Simulation summary

| Formula | Space group | Functional | Lowest Γ-point phonon frequency excluding acoustic modes (imaginary reported as negative) [cm-1] |
|---|---|---|---|
| Ta₃Nb₃Pt₂ | R32 | PET-OMAD-S (machine-learned potential) | 93.70 |
| Ba₃Mg₂In₇ | R3̄m | PBEsol | 49.58 |
| HfRuGa | P6̄2m | SevenNet-l3i5 (machine-learned potential) | 26.32 |
| CdGa₄Bi₄S | R3m | PBEsol | 21.59 |
| Ag₄Al₅ | P1̄ | PET-MAD-S 1.6 (machine-learned potential) | 67.89 |
| VMo₆ | R3̄m | PBEsol | 176.2 |
| NbRu₃Co₂Al₄ | P4mm | r2SCAN | 77.03 |
| HfAuIn | I4/mmm | PBEsol | 45.71 |